First-principles data

With vdW-DF2, we obtain for a Na atom occupying a Ba lattice site (Na_Ba) in tetragonal barium peroxide (1 of 8 replaced) a net spin magnetization integrated over the cell of 0.996 Bohr magnetons and a highest spin magnetic moment among all atomic sites of 0.096 Bohr magnetons.
Calculations on a neutral As vacancy defect (v_As) (next to 3 Al and 1 In) in trigonal InGaAlAs3 (P3m1) (24-site supercell) with HSE06 (remark: doubtful) yield a net spin magnetization integrated over the cell of 0.500 Bohr magnetons and a highest spin magnetic moment among all atomic sites of 0.032 Bohr magnetons.
Calculations on a S atom occupying a N lattice site (S_N) (next to 2 In and 4 Sc) in tetragonal ScInN2 (P4/mmm) (1 of 16 replaced) with r2SCAN (remark: doubtful) yield a net spin magnetization integrated over the cell of 0.259 Bohr magnetons and a highest spin magnetic moment among all atomic sites of 0.017 Bohr magnetons.
With PBE, we obtain for a neutral Al vacancy defect (v_Al) in orthorhombic AlB2N3 (Cmc2_1) (48-site supercell) a net spin magnetization integrated over the cell of 1 Bohr magnetons and a highest spin magnetic moment among all atomic sites of 0.334 Bohr magnetons.
With PBEsol, we obtain for a Ti atom occupying a Ga lattice site (Ti_Ga) in orthorhombic Ga2AlN3 (Immm) (1 of 10 replaced) (remark: doubtful: the moment doesn't fit the electron count, so bands are partly filled on this k-mesh) a net spin magnetization integrated over the cell of 0.634 Bohr magnetons and a highest spin magnetic moment among all atomic sites of 0.516 Bohr magnetons.
Calculations on a neutral Br vacancy defect (v_Br) (4-fold site) in tetragonal KSn2Br5 (I4/mcm) (32-site supercell) with LDA (remark: doubtful) yield a net spin magnetization integrated over the cell of 0.029 Bohr magnetons and a highest spin magnetic moment among all atomic sites of 0.003 Bohr magnetons.
With TPSS, we obtain for a neutral Zn vacancy defect (v_Zn) in rhombohedral zinc metastannate (R32) (40-site supercell) a net spin magnetization integrated over the cell of 2 Bohr magnetons and a highest spin magnetic moment among all atomic sites of 0.227 Bohr magnetons.
Calculations on a Zn atom occupying an Al lattice site (Zn_Al) in monoclinic aluminum chloride (C2/m) (-1.5% equibiaxial strain parallel to (001), Zn doping level 12.5%) with PBEsol0 yield a net spin magnetization integrated over the cell of 1 Bohr magnetons and a highest spin magnetic moment among all atomic sites of 0.096 Bohr magnetons.
Calculations on Te substituting for Br in LiNaClBr (R3m) (under -1.5% of biaxial strain in the (0001) plane, 1 in 7) with PBE yield a net spin magnetization integrated over the cell of 1 Bohr magnetons and a highest spin magnetic moment among all atomic sites of 0.403 Bohr magnetons.
With PBEsol, we obtain for a Ti atom occupying a Lu lattice site (Ti_Lu) (site 2 of 2) in tetragonal Lu2NbVO8 (I-4) (1 of 4 replaced) a net spin magnetization integrated over the cell of 0.961 Bohr magnetons and a highest spin magnetic moment among all atomic sites of 0.241 Bohr magnetons.
With HSE06, we obtain for a S atom occupying a Br lattice site (S_Br) in trigonal H2Cd2O2BrCl (P3m1) (1 of 4 replaced) (remark: doubtful) a net spin magnetization integrated over the cell of 1 Bohr magnetons and a highest spin magnetic moment among all atomic sites of 0.539 Bohr magnetons.
Calculations on a neutral Ni vacancy defect (v_Ni) in monoclinic CaNi2O4 (C2/c) (28-site supercell) with LAK yield a net spin magnetization integrated over the cell of 2 Bohr magnetons and a highest spin magnetic moment among all atomic sites of 0.879 Bohr magnetons.